Computed values

YLuSc2Ta4O16 in C2 was studied in DFT-PBEsol, where its hole mass (harmonic mean over directions) equals 2.072 m_e and its energy of mixing from LuScTa2O8 and YScTa2O8 in the C2 structure equals 0.094 meV/atom.

Within MS2, silicon(IV) sulfide in #137 is found to have a hole mass (harmonic mean over directions) of 0.951 m_e.

Within mBEEF, HfSnO4 in #141 (remark: doubtful) is found to have a hole mass (harmonic mean over directions) of 1.722 m_e.

Ba2PbF6 in #71 was studied in MGGAC, where its hole mass (harmonic mean over directions) equals 2.970 m_e.

An atomically thin sheet of ScInS3 in #11 (2 ML) was studied in DFT (LDA), where its hole mass (harmonic mean over directions) equals 1.647 m_e.

Y3LaO6 in #148 was studied in DFT (r2SCAN), where its hole mass (harmonic mean over directions) equals 1.939 m_e.

Within hybrid DFT (HSE06), Mg2Cd4TeSe5 in #1 is found to have a hole mass (harmonic mean over directions) of 0.361 m_e and an energy of mixing from MgCd2Te3 and MgCd2Se3 in the Cc structure of 11.56 meV/atom.

Within DFT (r2SCAN), In2PSb in I-42d is found to have a hole mass (harmonic mean over directions) of 0.080 m_e.